DFT results

Crystal, System, Functional, Remark, Initial-state Zn 1s binding-energy shift (relative to its element's mean in the defect-free film) [eV], Initial-state Zn 1s binding-energy shift (relative to the same atom without the defect) [eV]
"InGaZnO4 (amorphous, low density, 4.75 g/cm³)", "Zn atom (neighbours O at 1.88, 1.89 and 1.92 Å; nearest metal Ga at 3.04 Å; 2.85 Å from the defect) at an O vacancy (charge +2; the missing O was bonded to 1 In and 3 Zn; nearest metals Zn at 2.0 Å, Zn at 2.5 Å, In at 2.5 Å, Zn at 2.9 Å and Zn at 3.2 Å)", DFT (r2SCAN), "not checked against measurements; a learned potential made the glass; without the cell's charged background, about 0.2 eV higher per unit of positive charge; with the core hole its sign may differ", 0.80, 0.72
amorphous gallium zinc oxide with an atomic Ga:Zn ratio of 1:2, "Zn atom (bonded to 4 O; 3.60 Å from the defect) at an O vacancy with one H 2.4 Å away (charge -1; as H on metal; the missing O was bonded to 1 Ga and 3 Zn; the metals nearest to the vacant site are Zn at 1.6 Å, Ga at 1.8 Å, Zn at 2.0 Å, Zn at 2.5 Å and Zn at 3.5 Å)", DFT (r2SCAN), "not checked against measurements; a learned potential made the glass; metals trap two of the electrons, and in HSE06 such forms are almost never as stable as charge +1; without the cell's charged background, about 0.2 eV higher per unit of positive charge; with the core hole its sign may differ", -0.06, -0.03
amorphous indium zinc oxide with an atomic In:Zn ratio of 5:1, "Zn atom (neighbours O at 1.90, 1.97, 2.10 and 2.16 Å; nearest metal Zn at 2.74 Å; 2.33 Å from the defect) at an O vacancy (charge +2; the missing O was bonded to 2 In and 1 Zn; nearest metals Zn at 2.3 Å, In at 2.5 Å, In at 2.9 Å, Zn at 3.2 Å and In at 3.2 Å)", DFT (r2SCAN), "not checked against measurements; a learned potential made the glass; without the cell's charged background, about 0.2 eV higher per unit of positive charge; with the core hole its sign may differ", 0.91, 1.07
amorphous indium zinc oxide with an atomic In:Zn ratio of 1:2, "Zn atom (bonded to 4 O; 2.63 Å from the defect) at an O vacancy holding two H (charge +2; as one H on metal and a hydroxyl; the missing O was bonded to 1 In and 3 Zn; nearest metals Zn at 1.9 Å, Zn at 2.0 Å, In at 2.2 Å, Zn at 2.2 Å and Zn at 2.8 Å)", DFT (r2SCAN), "not checked against measurements; a learned potential made the glass; without the cell's charged background, about 0.2 eV higher per unit of positive charge; with the core hole its sign may differ", 0.01, 0.01
"In-Ga-Zn oxide (amorphous, 5:1:6 metal atomic ratio)", "Zn atom (bonded to 4 O; 3.40 Å from the defect) at interstitial H (charge +1; as a hydroxyl; nearest metals In at 2.4 Å, Zn at 2.5 Å, In at 2.6 Å, In at 2.7 Å and In at 3.0 Å)", DFT (r2SCAN), "not checked against measurements; a learned potential made the glass; without the cell's charged background, about 0.2 eV higher per unit of positive charge; with the core hole its sign may differ", -0.12, 0.07
amorphous Ga-Zn oxide (Ga:Zn = 1:1), "Zn atom (bonded to 4 O; 3.53 Å from the defect) at an O vacancy (charge 0; the missing O was bonded to 1 Ga and 2 Zn; nearest metals Ga at 1.5 Å, Zn at 1.6 Å, Zn at 1.7 Å, Zn at 3.5 Å and Zn at 3.6 Å)", DFT (r2SCAN), not checked against measurements; a learned potential made the glass; with the core hole its sign may differ, -0.02, 0.07
amorphous Ga-Zn oxide (Ga:Zn = 1:5), "Zn atom (bonded to 3 O; to 4 O without the defect; 1.65 Å from the defect) at an O vacancy holding one H (charge -1; as H on metal; the missing O was bonded to 4 Zn; nearest metals Zn at 1.6 Å, Zn at 1.7 Å, Zn at 1.7 Å, Zn at 2.2 Å and Zn at 3.5 Å)", DFT (r2SCAN), "not checked against measurements; a learned potential made the glass; metals trap two of the electrons, and in HSE06 such forms are almost never as stable as charge +1; without the cell's charged background, about 0.2 eV higher per unit of positive charge; with the core hole its sign may differ", 0.78, 0.67
amorphous In-Zn oxide (In:Zn = 1:3), "Zn atom (bonded to 4 O; 3.61 Å from the defect) at interstitial H (charge +1; as a hydroxyl; nearest metals Zn at 2.4 Å, Zn at 2.4 Å, Zn at 2.6 Å, In at 2.6 Å and In at 2.9 Å)", DFT (r2SCAN), "not checked against measurements; a learned potential made the glass; without the cell's charged background, about 0.2 eV higher per unit of positive charge; with the core hole its sign may differ", 0.01, 0.10
"In-Ga-Zn oxide (amorphous, 1:3:2 metal atomic ratio)", "Zn atom (bonded to 4 O; 2.75 Å from the defect) at interstitial H (charge -1; as a hydroxyl; nearest metals Ga at 2.4 Å, Ga at 2.7 Å, Ga at 2.7 Å, Zn at 2.7 Å and Zn at 2.7 Å)", DFT (r2SCAN), "not checked against measurements; a learned potential made the glass; metals trap two of the electrons, and in HSE06 such forms are almost never as stable as charge +1; includes a lasting rearrangement of the glass; without the cell's charged background, about 0.2 eV higher per unit of positive charge; with the core hole its sign may differ", -0.39, 0.03
amorphous In-Ga-Zn oxide (In:Ga:Zn = 1:1:4), "Zn atom (bonded to 4 O; 3.47 Å from the defect) at an O vacancy with one H 4.2 Å away (charge -1; as H on metal; the missing O was bonded to 1 In and 3 Zn; the metals nearest to the vacant site are Ga at 1.5 Å, In at 1.8 Å, Zn at 2.5 Å, Zn at 2.6 Å and Zn at 3.3 Å)", DFT (r2SCAN), "not checked against measurements; a learned potential made the glass; metals trap two of the electrons, and in HSE06 such forms are almost never as stable as charge +1; without the cell's charged background, about 0.2 eV higher per unit of positive charge; with the core hole its sign may differ", 0.02, 0.05
amorphous gallium zinc oxide with an atomic Ga:Zn ratio of 5:1, "Zn atom (neighbours O at 1.90, 1.95 and 1.98 Å; nearest metal Ga at 3.02 Å; 2.55 Å from the defect) at interstitial H (charge +1; as a hydroxyl; nearest metals Ga at 2.3 Å, Ga at 2.5 Å, Zn at 2.6 Å, Ga at 2.6 Å and Zn at 3.1 Å)", DFT (r2SCAN), "not checked against measurements; a learned potential made the glass; without the cell's charged background, about 0.2 eV higher per unit of positive charge; with the core hole its sign may differ", 0.69, 0.70
amorphous In-Ga-Zn oxide (In:Ga:Zn = 3:1:2), "Zn atom (bonded to 6 O; 3.48 Å from the defect) at an O vacancy holding one H (charge -1; as H on metal; the missing O was bonded to 1 In and 2 Zn; nearest metals Zn at 1.8 Å, In at 1.9 Å, Zn at 1.9 Å, In at 3.1 Å and Ga at 3.5 Å)", DFT (r2SCAN), "not checked against measurements; a learned potential made the glass; it may ionize in a larger cell; metals trap two of the electrons, and in HSE06 such forms are almost never as stable as charge +1; without the cell's charged background, about 0.2 eV higher per unit of positive charge; with the core hole its sign may differ", -0.38, -0.05